Calculated properties

Within HSE06, Cu1 S2 Y1 [Pnma] is found to have a calculated smallest direct gap of 2.823 eV and an energy relative to the C2/m structure of 0.80 meV/atom.